Calculated properties

MS2 run on Pb3Zr2HfO9 (P3m1, No. 156) (remark: doubtful: it includes the strain energy of another functional's geometry) finished: ΔEf = -2.7 eV per atom
HSE06 run on RbLiMgSe2 (I-4m2, No. 119) finished: ΔEf = -1.4 eV per atom